DFT results

compound	space group	system	theory	remark	computed smallest direct gap [eV]	measured
Zn2SnSeS3	Cm	-	evGW@r2SCAN	-	3.268	-
CsKCd2As2	P-3m1	-	DFT-HSE06	-	0.489	-
orthorhombic HfSn2GeO8	Cmmm	-	DFT-HSE06	-	3.673	-
rhombohedral ScAlN2	R-3m	pressurized to 12 GPa	DFT (LDA)	-	2.390	-
SiSe2	I-42d	-	GLLB-SC	-	4.274	-
rhombohedral Pb2MgSnTe4	R3m	-	DFT-HSE06	-	0.947	-
monoclinic SnFBr	C2/m	pressurized to 8 GPa	DD-PBE0	-	2.913	-
rhombohedral Mg5ZnO6	R32	-	M06-SX	-	4.834	-
rhombohedral InRhF6	R-3	-	r2SCAN0	-	5.359	-
trigonal Cd3ZnS3Te	P3m1	-1.5% equibiaxial strain in (0001)	r2SCAN+D4	doubtful: the gap is so narrow that the bands may be crossed or inverted	0.102	-
orthorhombic BeCd4Se3Te2	Imm2	in the unit cell of BeZn4Se3Te2	DD-r2SCANH	-	2.286	-
anatase HfO2	-	pressurized to 6 GPa	r2SCAN0	-	7.630	HfO2 (phase not stated) at ambient pressure: smallest direct gap 5.9 eV
trigonal Li2BaTe2	P-3m1	-	r2SCAN+D3(BJ)	-	2.894	-
orthorhombic BaSb2O6	Pbam	-	AM05	-	1.488	-
rhombohedral MoSeTe	R3m	-	DFT-HSE06	-	1.818	-
tetragonal MgAg2SiS4	I-42m	-	B3PW91	-	3.065	-